DFT results

DFT-r2SCAN predicts that the complex formed by Ti on the Hf site and a missing Hf atom in monoclinic HfO2 (remark: the host may rearrange around Ti_Hf–v_Hf(-2); Ti_Hf–v_Hf can rearrange into a lower defect; the host may rearrange around v_Hf(-2)) has a binding energy for (Ti_Hf-v_Hf)′′ formed from Ti_Hf^× + v_Hf′′ (energy cost of separating the pair) of 0.55 eV.